First-principles data

When the reaction ZrCl4 → ZrCl3* + Cl* (dissociative adsorption) on bare surface of amorphous InGaZnO$_4$ (1.16 nm² cell) is calculated with r2SCAN+rVV10 (remark: one patch of a glass that a learned potential made; charges from the smooth valence density), the Bader partial charge q of the Ga reaction center in the transition state is 1.86 e, the Bader partial charge q of the O reaction center in the transition state is -1.27 e, the Bader partial charge q of the Zr reaction center in the transition state is 2.50 e and the Bader partial charge q of the Cl reaction center in the transition state is -0.64 e.
We ran r2SCAN+rVV10 on the etch step *GaCl + Cl2(g) → *GaCl-Cl + Cl (on 1 N), where Cl is shared with Ga (Cl2 splitting its Cl-Cl bond; once the site has reacted with 1 Cl2) on clean (10-10) surface of GaN (0.99 nm² cell) (remark: the saddle covers only a later part of the step) and found that its q$_{Bader}$(Ga, reacting atom) at the TS is 1.67 e and its q$_{Bader}$(N, reacting atom) at the TS is -1.15 e.
We ran r2SCAN+rVV10 on the reaction NH3(g) → NH2* + H* (dissociative adsorption; NH2 goes to the Ga atom and H to the N atom) at two bonded surface atoms (bare Ga and bare N) on clean GaN:Si (10-10) (one Si on the closest like outermost-layer site not bonded to the site of interest) (1.32 nm² cell) and found that its Bader charge of reacting Ga (TS) is 1.68 e and its Bader charge of reacting H (TS) is 0.50 e.